Simulation summary

| Formula | Symmetry | Method | Calculated smallest direct gap [eV] |
|---|---|---|---|
| ZrTi3O8 | I-42m | DFT (PBE) | 2.540 |